Compound, Space group, Case, Method, Result
Cs2F6FeLi, P-3m1, -, AM05, magnetization M 0.50 Bohr magnetons per atom
CdHgI4, P-4m2, "(001) biaxial strain, ε = -1.5%", PBE+D3(BJ), lowest zone-center optical phonon frequency (negative if imaginary) 15.06 1/cm